Simulation summary

a bilayer of HfSSe (S-Hf-Se from the bottom) on HfSe2 with its upper layer shifted 7/12 of the cell's long diagonal from AbC CaB stacking, sites lettered from the bottom, anions in capitals, strained to a common lattice, AbC AbC is at 1/3
functional: r2SCAN+rVV10
remark: not checked against measurements
energy relative to AbC AbC stacking: 25.11 meV per unit cell
interlayer spacing between the facing atomic planes: 3.241 Å
electrostatic potential step (vacuum above minus below): -80.8 mV